Calculated properties

Sc₂AlB₆ in Pbam, no. 55 by r2SCAN → bulk modulus 197 GPa
CaCu₂SiSe₄ in I4̄2m, no. 121 by r2SCAN → bulk modulus 55 GPa
C₁₁H₆ClMnO₄S in P1̄, no. 2 by r2SCAN+rVV10 → bulk modulus 11 GPa
pyrite-type palladium diarsenide by r2SCAN → bulk modulus 122 GPa